Simulation summary

Within ωB97M(2) with measured sublimation enthalpies, the reaction Ru(tmm)(CO)3(g) + 11 O3(g) → Ru(s) + 4 CO2(g) + 3 CO(g) + 11 O2(g) + 3 H2O(g) (tmm: trimethylenemethane) (remark: the same calculation in ωB97M-V missed its lab check) is found to have a 298 K reaction enthalpy of -42.77 eV.
Within CCSD(T) with measured sublimation enthalpies, the reaction Ir(cod)Cp(g) + 26 HCOOH(g) → Ir(s) + 39 CO(g) + 43/2 H2(g) + 13 H2O(g) (cod: 1,5-cyclooctadiene) is found to have a 298 K reaction enthalpy of 21.48 eV.
the reaction 1/2 [RhCl3]2(g) + SiH3CH3(g) → Rh(s) + SiCl3CH3(g) + 3/2 H2(g) was studied in ωB97M(2) with measured sublimation enthalpies (remark: the same calculation in ωB97M-V missed its lab check), where its 298 K reaction enthalpy equals -4.89 eV.
the reaction 1/3 [CuCl]3(g) → Cu(s) + 1/2 Cl2(g) was studied in ωB97M(2) with measured sublimation enthalpies (remark: the same calculation in ωB97M-V missed its lab check), where its 298 K reaction enthalpy equals 1.11 eV.